Calculated properties

formula & symmetry & system & method & remark & donor level below the CBM [eV] & depth of the deepest CTL from the closest band edge [eV] \\
\hline
Ag2HgGeTe2Se2 & C2 & Na at an interstitial site (Na_i) & a hydrogen-like model (on r²SCAN+rVV10's band mass) & a hydrogen-like estimate & 0.01 & 0.01 \\